According to PBEsol on HSE06 geometries, N on O's site next to N on O's site in HfO2 (space group Pca21) (charge +3, spin 1/2, on the O site with 3 Hf at a mean 2.10 Å and the O site with 4 Hf at a mean 2.18 Å, about C1 symmetry, nucleus: Hf with 6 O at 1.96 to 2.35 Å and 2 N at 2.21 to 2.70 Å, 2.7 Å from the atom with the most spin) (remark: the electron may be partly the host's own; the isotropic part lacks core polarization) has a Hf-177 isotropic HFCC of 67.7 MHz and a ¹⁷⁷Hf anisotropic hyperfine parameter b (A∥ = a + 2b) of 7.10 MHz.
According to DD-PBE0 on HSE06 geometries, the Ga_Hf-C_O associate in ordered Hf0.5Zr0.5O2 (space group #7) (polar orthorhombic phase, Hf and Zr in alternate (001) planes, charge 0, spin 1/2, on the O site with 2 Hf and 1 Zr at a mean 2.11 Å, about C1 symmetry, nucleus: Hf with 7 O at 2.09 to 2.29 Å, 3.06 Å from the atom with the most spin) (remark: this charge is never the stable one; the isotropic part lacks core polarization) has a Hf-177 isotropic HFCC of 22.9 MHz and a ¹⁷⁷Hf anisotropic hyperfine parameter b (A∥ = a + 2b) of 1.23 MHz.